Computed values

triclinic Al2GaInB2P6 (P1) | WC (remark: doubtful: it includes the strain energy of another functional's geometry) | ΔHf: -0.28 eV atom⁻¹